Calculated properties

Compound & Symmetry & System & Theory & Remark & Vacuum work function [eV] \\
\hline
platinum digermanide & - & thin film exposing the (110) face, thickness ~11 Å, Ir replacing the outermost Pt atoms & rMS-RPBEl & - & 4.59 \\
GeNiSr$_{2}$ (11$\bar{2}$0) surface & R3m & 4.2-Å-thick slab & DFT-PBEsol & - & 2.87 \\
BiInMgSn (1 1 0) surface & P4mm & 12.2-Å-thick slab & r2SCAN+SOC & doubtful: the cells may differ in a second way, such as a distortion that only some of them made, so their differences needn't come from the stated change & 4.01 \\
Ca2Pd2Ga & C2/c & (010) surface, 5.6 Å film & DFT-r2SCAN & - & 3.12 \\
Ir$_{5}$V (0 1 0) surface & Cmmm & 11.4-Å-thick slab & DFT-r2SCAN & - & 5.07 \\
NbO$_{4}$V (1 1 0) surface & C2/m & 3.7-Å-thick slab & DFT-PBEsol & - & 4.53 \\
RbMo3Se3 & P63/m & (10-10) surface, 8.0 Å film & DFT-HSE06 & doubtful & 3.07 \\
AsSc$_{4}$Te$_{4}$ (0 1 0) surface & C2/m & 8.0-Å-thick slab & r2SCAN+SOC & - & 4.01 \\